According to r2SCAN with HSE06's shift, a-(Nb$_2$O$_5$)$_{0.667}$(TiO$_2$)$_{0.333}$ (remark: a learned potential made the glass) has a calculated E$_g$ (Tauc) of 4.11 eV.
According to r2SCAN with HSE06's shift, a-Si$_{0.77}$B$_{0.23}$O$_{0.665}$N$_{0.813}$ (remark: a learned potential made the glass) has a calculated E$_g$ (Tauc) of 5.01 eV and a refractive index at 633 nm of 1.766.
At the r2SCAN with HSE06's shift level, amorphous Ge36Se36Te28 (remark: a learned potential made the glass; this method failed a lab check: Tauc gap, between like materials) shows a calculated E$_g$ (Tauc) of 0.887 eV.
At the r2SCAN with HSE06's shift level, a-(ZrO$_2$)$_{0.53}$(TiO$_2$)$_{0.47}$ (remark: a learned potential made the glass) shows a calculated E$_g$ (Tauc) of 4.24 eV and a refractive index at 633 nm of 2.283.
At the r2SCAN with HSE06's shift level, amorphous Al73La27 oxynitride with 47% N (remark: a learned potential made the glass) shows a calculated E$_g$ (Tauc) of 3.98 eV and a refractive index at 633 nm of 2.045.
According to r2SCAN with HSE06's shift, a-(BaO)$_{0.38}$(WO$_3$)$_{0.05}$(TeO$_2$)$_{0.57}$ (remark: a learned potential made the glass) has a calculated E$_g$ (Tauc) of 3.84 eV and a refractive index at 633 nm of 1.914.
According to r2SCAN with HSE06's shift, amorphous Al55Si45 oxynitride with 30% N (remark: a learned potential made the glass) has a calculated E$_g$ (Tauc) of 5.38 eV and a refractive index at 633 nm of 1.746.
At the r2SCAN with HSE06's shift level, amorphous Ge26Te35Se32S7 (remark: a learned potential made the glass; this method failed a lab check: Tauc gap, between like materials) shows a calculated E$_g$ (Tauc) of 0.952 eV.
At the r2SCAN with HSE06's shift level, a-(SiO$_2$)$_{0.67}$(Al$_2$O$_3$)$_{0.136}$(BaO)$_{0.193}$ (remark: a learned potential made the glass) shows a calculated E$_g$ (Tauc) of 6.60 eV and a refractive index at 633 nm of 1.569.
According to r2SCAN with HSE06's shift, a-Ge$_{23}$P$_9$Se$_{68}$ (remark: a learned potential made the glass; this method failed a lab check: Tauc gap, between like materials) has a calculated E$_g$ (Tauc) of 1.72 eV.
According to r2SCAN with HSE06's shift, a-(SiO$_2$)$_{0.602}$(Nb$_2$O$_5$)$_{0.205}$(TiO$_2$)$_{0.193}$ (remark: a learned potential made the glass) has a calculated E$_g$ (Tauc) of 4.45 eV and a refractive index at 633 nm of 1.821.
At the r2SCAN with HSE06's shift level, a-(SiO$_2$)$_{0.79}$(MgO)$_{0.16}$(ZrO$_2$)$_{0.05}$ (remark: a learned potential made the glass) shows a calculated E$_g$ (Tauc) of 6.25 eV and a refractive index at 633 nm of 1.526.
According to r2SCAN with HSE06's shift, a-Si$_{0.76}$Al$_{0.24}$O$_{1.414}$N$_{0.31}$ (remark: a learned potential made the glass) has a calculated E$_g$ (Tauc) of 5.74 eV and a refractive index at 633 nm of 1.611.
According to r2SCAN with HSE06's shift, a-(B$_2$O$_3$)$_{0.61}$(Y$_2$O$_3$)$_{0.39}$ (remark: a learned potential made the glass) has a calculated E$_g$ (Tauc) of 6.45 eV and a refractive index at 633 nm of 1.740.
At the r2SCAN with HSE06's shift level, a-(Ta$_2$O$_5$)$_{0.77}$(ZrO$_2$)$_{0.23}$ (remark: a learned potential made the glass) shows a calculated E$_g$ (Tauc) of 4.72 eV and a refractive index at 633 nm of 2.112.
At the r2SCAN with HSE06's shift level, a-(Ta$_2$O$_5$)$_{0.762}$(La$_2$O$_3$)$_{0.086}$(Al$_2$O$_3$)$_{0.057}$(HfO$_2$)$_{0.095}$ (remark: a learned potential made the glass) shows a calculated E$_g$ (Tauc) of 4.79 eV and a refractive index at 633 nm of 2.063.
At the r2SCAN with HSE06's shift level, amorphous Hf68La32 oxynitride with 27% N (remark: a learned potential made the glass) shows a calculated E$_g$ (Tauc) of 3.55 eV and a refractive index at 633 nm of 2.257.
According to r2SCAN with HSE06's shift, a-Ga$_{15}$Sb$_{25}$Se$_{60}$ (remark: a learned potential made the glass; this method failed a lab check: Tauc gap, between like materials) has a calculated E$_g$ (Tauc) of 1.42 eV.
According to r2SCAN with HSE06's shift, a-(Ta$_2$O$_5$)$_{0.342}$(HfO$_2$)$_{0.255}$(SiO$_2$)$_{0.215}$(SrO)$_{0.188}$ (remark: a learned potential made the glass) has a calculated E$_g$ (Tauc) of 4.99 eV and a refractive index at 633 nm of 1.925.
According to r2SCAN with HSE06's shift, a-Ge$_{11}$Te$_{64}$S$_{25}$ (remark: a learned potential made the glass; this method failed a lab check: Tauc gap, between like materials) has a calculated E$_g$ (Tauc) of 0.766 eV.
According to r2SCAN with HSE06's shift, a-Si$_{0.71}$Al$_{0.29}$O$_{0.554}$N$_{0.867}$ (remark: a learned potential made the glass) has a calculated E$_g$ (Tauc) of 4.87 eV and a refractive index at 633 nm of 1.869.
At the r2SCAN with HSE06's shift level, a-(La$_2$O$_3$)$_{0.19}$(ZrO$_2$)$_{0.345}$(MgO)$_{0.25}$(HfO$_2$)$_{0.214}$ (remark: a learned potential made the glass) shows a calculated E$_g$ (Tauc) of 5.26 eV and a refractive index at 633 nm of 2.042.
At the r2SCAN with HSE06's shift level, a-(Ta$_2$O$_5$)$_{0.333}$(ZrO$_2$)$_{0.667}$ (remark: a learned potential made the glass) shows a calculated E$_g$ (Tauc) of 4.81 eV and a refractive index at 633 nm of 2.170.
At the r2SCAN with HSE06's shift level, a-(SiO$_2$)$_{0.312}$(Ta$_2$O$_5$)$_{0.156}$(ZrO$_2$)$_{0.277}$(TiO$_2$)$_{0.254}$ (remark: a learned potential made the glass) shows a calculated E$_g$ (Tauc) of 4.48 eV and a refractive index at 633 nm of 1.984.